r2SCAN meta-GGA predicts that an O atom (bonded to 1 In and 2 Zn; 2.32 Å from the defect) at interstitial H (charge +1; as a hydroxyl; nearest metals Zn at 2.4 Å, Ga at 2.5 Å, Zn at 2.7 Å, Zn at 3.3 Å and Zn at 3.3 Å) in low-density non-crystalline InGaZnO$_4$ (mass density 4.75 g/cm³) (remark: not checked against measurements; a learned potential made the glass; includes a lasting rearrangement of the glass; without the cell's charged background, about 0.2 eV higher per unit of positive charge; with the core hole its sign may differ) has an O 1s XPS binding energy shift (initial-state approximation) referenced to the mean of all O sites in the defect-free film of -0.32 eV and an initial-state chemical shift of the O 1s XPS binding energy from the same atom's defect-free value of 0.62 eV.